DFT results

r2SCAN gives ThPa3O8 (R-3m) a permittivity at 633 nm (ε1) of 1.3 and a permittivity at 633 nm (ε2) of 1.6.
r2SCAN gives Au₄Sr₅Ba (C2/m) a permittivity at 633 nm (ε1) of -7.6 and a permittivity at 633 nm (ε2) of 6.4.
r2SCAN predicts that Sr2IrZn2 (C2/m) has a permittivity at 633 nm (ε1) of -1.2 and a permittivity at 633 nm (ε2) of 17.
r2SCAN predicts that Cu₃Ni₉Ta₄ (Pmm2) has a permittivity at 633 nm (ε1) of 9.2 and a permittivity at 633 nm (ε2) of 26.
r2SCAN predicts that NiBa₂ (P4₂/mnm) has a permittivity at 633 nm (ε1) of -4.6 and a permittivity at 633 nm (ε2) of 14.
r2SCAN predicts that Zn₃Ir₂Sr (P6/mmm) has a permittivity at 633 nm (ε1) of -7.5 and a permittivity at 633 nm (ε2) of 15.
r2SCAN predicts that CrRu₂Ge (P4/mmm) has a permittivity at 633 nm (ε1) of 6.5 and a permittivity at 633 nm (ε2) of 30.
r2SCAN predicts that GaAgSr (P6̄m2) has a permittivity at 633 nm (ε1) of -12 and a permittivity at 633 nm (ε2) of 7.6.
r²SCAN+rVV10 gives Sn₄AuAs₃ (R3m) a permittivity at 633 nm (ε1) of 8.2 and a permittivity at 633 nm (ε2) of 13.
r2SCAN gives Y3Ni4Ge4 (Immm) a permittivity at 633 nm (ε1) of -2.7 and a permittivity at 633 nm (ε2) of 13.
r2SCAN gives Zn₃Ag₄Y₂ (Fmmm) a permittivity at 633 nm (ε1) of -8.1 and a permittivity at 633 nm (ε2) of 11.
r2SCAN gives Mg2Co (I4/mcm) a permittivity at 633 nm (ε1) of 1.0 and a permittivity at 633 nm (ε2) of 19.
r2SCAN predicts that CuNi₃C (Pm3̄m) has a permittivity at 633 nm (ε1) of -1.0 and a permittivity at 633 nm (ε2) of 18.
r²SCAN+rVV10 gives AgBaSe₂ (P4/nmm) a permittivity at 633 nm (ε1) of 2.7 and a permittivity at 633 nm (ε2) of 1.2.
r2SCAN predicts that Ag₂MgSr₅ (I4/mcm) has a permittivity at 633 nm (ε1) of -10 and a permittivity at 633 nm (ε2) of 6.8.
r2SCAN predicts that AgHfSc (Cmcm) has a permittivity at 633 nm (ε1) of 0.18 and a permittivity at 633 nm (ε2) of 19.
r2SCAN predicts that CaB12 (Fm-3m) has a permittivity at 633 nm (ε1) of 8.4 and a permittivity at 633 nm (ε2) of 11.
r2SCAN predicts that MoTiS₃ (P2₁/m) has a permittivity at 633 nm (ε1) of 6.7 and a permittivity at 633 nm (ε2) of 9.0.
r2SCAN predicts that SnCuY₂ (Amm2) has a permittivity at 633 nm (ε1) of -2.4 and a permittivity at 633 nm (ε2) of 16.
r2SCAN gives Ga₃In₃Mg (R3̄) a permittivity at 633 nm (ε1) of -46 and a permittivity at 633 nm (ε2) of 20.
r2SCAN predicts that Y2AgSi3 (Imm2) has a permittivity at 633 nm (ε1) of 1.8 and a permittivity at 633 nm (ε2) of 17.
r2SCAN predicts that CaNi2Al3 (P6/mmm) has a permittivity at 633 nm (ε1) of -1.6 and a permittivity at 633 nm (ε2) of 13.
r2SCAN gives Zn₁₂NbHf₃ (P4/mmm) a permittivity at 633 nm (ε1) of -2.2 and a permittivity at 633 nm (ε2) of 12.
r2SCAN gives Be₃Pt₄Nb (P4/mmm) a permittivity at 633 nm (ε1) of -2.3 and a permittivity at 633 nm (ε2) of 24.